DFT results

DFT-r2SCAN run on Pb4Pu5 in P63/mcm, No. 193 finished: formation energy = -0.5 eV per atom
r2SCAN+U run on Rb2CuC2O6 in Fdd2, No. 43 finished: nearest neighbours (C–O) = 1.26 Å, nearest neighbours (Cu–O) = 1.93 Å, nearest neighbours (Rb–O) = 2.83 Å